DFT results

formula, space group, method, result
Er7Ru2Po2, "Imm2, #44", r2SCAN, density 10.13 g/cm³; energy above competing phases -12 meV/atom; states at Fermi level 0.52 per eV per atom
EuPt4In, "F-43m, #216", r2SCAN, density 15.59 g/cm³; energy above competing phases 11 meV/atom; cohesive energy 5.33 eV/atom; states at Fermi level 0.58 per eV per atom